At the r2SCAN+rVV10 level, antiperovskite Nd3InN (Pm-3m) shows a heat of formation of -1.07 eV per atom.
According to r2SCAN+rVV10, Na2SrPdBi4 (P4/nmm) has a heat of formation of -0.51 eV per atom.